According to transition-state theory on rev-vdW-DF2//r2SCAN+rVV10, the reaction O-H* + Ru(PhEt)(Et-chd) → O-Ru(Et-chd)(PhEt·H)* (Ru(PhEt)(Et-chd) = (1-ethyl-1,4-cyclohexadiene)(ethylbenzene)ruthenium) on amorphous SiO2 with 4.1 OH per 100 Å² of surface (1.45 nm² slab cell, gas phase at 10 Pa) (remark: this method missed its lab check on sticking probabilities; a lower path may exist; an approximate top, which may be no true saddle; one patch of a glass that a learned potential made; the adsorbed and transition states count from slightly different forms of the surface; the slab has a lower form; with estimated vibrations) has a log10 of the rate constant of the reaction from the adsorbed state in s⁻¹ (250 °C) of 1.4.